Computed values

According to DFT-HSE06, the CuNiLaCa(110) surface (Amm2) (8.5 Å film) has a calculated bandgap energy of 0.0 eV.
According to r²SCAN+rVV10, CsClF6 (R-3) has a calculated bandgap energy of 3.8 eV.
According to DFT-HSE06, TaNaN2 (I-42d) has a calculated bandgap energy of 3.8 eV.
At the DFT-HSE06 level, the In3Pt2RhLa3(10-10) surface (P-62m) (19.9 Å film) shows a calculated bandgap energy of 0.0 eV.
According to DFT-HSE06, Ti3MoRh2 (P4/mmm) has a calculated bandgap energy of 0.0 eV.
According to DFT-HSE06, the ZnCdMg2Se4(010) surface (Cm) (10.4 Å film) has a calculated bandgap energy of 3.1 eV.
At the DFT-HSE06 level, the InCu2Sc2(101) surface (P4/mbm) (12.3 Å film) shows a calculated bandgap energy of 0.0 eV.
According to BEEF-vdW, Cu2Pt3Fe4 (C2/m) has a calculated bandgap energy of 0.0 eV.
At the optB86b-vdW level, CrRuO4 (Cmmm) shows a calculated bandgap energy of 0.0 eV.
According to DFT-HSE06, Ni12Co3Fe (Amm2) has a calculated bandgap energy of 0.0 eV.
According to HISS, SnCu2Cl6 (R3) has a calculated bandgap energy of 3.0 eV.
At the DFT-PBEsol level, GeC (Cmc21) shows a calculated bandgap energy of 2.0 eV.
At the HSE06+D3 level, a sheet of PtSSe (Pm) (2 layers) shows a calculated bandgap energy of 1.3 eV.
At the r²SCAN+SOC level, the (110) surface of Sc5Ag4In (P4/mmm) (7.2 Å film) shows a calculated bandgap energy of 0.0 eV.
At the PBEsol+DMFT level, a (001)-oriented film of Al2MnGe (about 8 Å thick (on the ordered crystal's own axes), with In for the outermost Al) shows a calculated bandgap energy of 0.0 eV.
At the DFT-PBEsol level, the SrH2PbO2Br2(010) surface (Cm) (8.1 Å film) shows a calculated bandgap energy of 3.3 eV.
At the r²SCAN+D3(BJ) level, a 2D sheet of LaH2Cl (R-3m) (2 layers) shows a calculated bandgap energy of 2.6 eV.
According to DFT-PBEsol, AlCo2Si (Fm-3m) has a calculated bandgap energy of 0.0 eV.
According to GW (G0W0 from HSE06), Ag2Pt4Se3S3 (P3m1) has a calculated bandgap energy of 0.5 eV.
According to r²SCAN+D3(BJ), a 2D sheet of Sn4TiS5Se5 (Cm) (2 layers) has a calculated bandgap energy of 0.5 eV.
According to DFT-r2SCAN, NbAu6Zn (P4/mmm) has a calculated bandgap energy of 0.0 eV.
According to DFT-PBEsol, Cu12AgNiGe2 (Imm2) has a calculated bandgap energy of 0.0 eV.
According to r²SCAN+rVV10, the Cu7Ag3(110) surface (P4/mmm) (8.0 Å film) has a calculated bandgap energy of 0.0 eV.
According to optB88-vdW, a 2D sheet of WNbSSe3 (Pmn21) (3 layers) has a calculated bandgap energy of 0.0 eV.